We ran r²SCAN on Y2Pt6ZnB in R-3m, rhombohedral and found that its average Bader charge of Y is 1.88 e, its average Bader charge of Pt is -0.76 e, its average Bader charge of Zn is 0.42 e and its average Bader charge of B is 0.40 e.